Simulation summary

According to HSE06, interstitial Co in HfZrO4 [Cmmm] (remark: a lower state may be missing; this method missed its lab check on levels) has an emission linewidth at 300 K for hole capture by the +1 charge state of 0.67 eV.